DFT results

At the r2SCAN+rVV10 level, tetragonal (P42/nmc) ZrO<sub>2</sub>:Al with Al at a cation-site fraction of 6.25% and compensating V_O at an O-site fraction of 1.56% (clamped to the polar phase's (001) plane at -3% biaxial strain, in its own lowest orientation, one quasi-random Zr30Al2O63 cell) shows a mean Born dynamical charge of Al of 3.25 e, a mean Born dynamical charge of Zr of 5.36 e and a mean Born dynamical charge of O of -2.66 e.

At the r2SCAN+rVV10 level, Pca2_1 HfO<sub>2</sub>:(Al,Y) with 6.25% Al and 6.25% Y on the cation sublattice and 3.12% charge-compensating V_O on the O sublattice (stress-free, one quasi-random Hf28Al2Y2O62 cell) (remark: the polar phase is strongly distorted) shows a mean Born dynamical charge of Al of 3.32 e, a mean Born dynamical charge of Hf of 5.13 e, a mean Born dynamical charge of Y of 3.93 e and a mean Born dynamical charge of O of -2.55 e.

According to r2SCAN+rVV10, monoclinic (P21/c) HfO2 with Al on 12.5% of the cation sites and compensating vacancies on 3.12% of the O sites (clamped to the polar phase's (001) plane at -2% biaxial strain, in its own lowest orientation, one quasi-random Hf28Al4O62 cell) has a mean Born dynamical charge of Al of 3.37 e, a mean Born dynamical charge of Hf of 5.04 e and a mean Born dynamical charge of O of -2.49 e.

According to r2SCAN+rVV10, Mg-Ti co-doped wurtzite AlN with 25% Mg and 25% Ti on the cation sites (stress-free, one quasi-random Al24Mg12Ti12N48 cell) has a (Z*<sub>11</sub> + Z*<sub>22</sub>)/2 of Al, mean, with axis 3 along c of 2.70 e, a mean Z*<sub>∥</sub>(Al), parallel to c of 2.83 e, a (Z*<sub>11</sub> + Z*<sub>22</sub>)/2 of Mg, mean, with axis 3 along c of 1.92 e, a mean Z*<sub>∥</sub>(Mg), parallel to c of 2.10 e, a (Z*<sub>11</sub> + Z*<sub>22</sub>)/2 of Ti, mean, with axis 3 along c of 3.42 e and a mean Z*<sub>∥</sub>(Ti), parallel to c of 3.66 e.